Computed values

crystal  system  functional  remark  solute segregation energy to the lowest-energy site from a substitutional site in bulk Mo (negative if bound) [eV]
P at the Σ5 (310)[001] symmetric tilt grain boundary in bcc Mo  one solute atom per 0.78 nm²  r2SCAN meta-GGA  this method missed its lab check  -1.62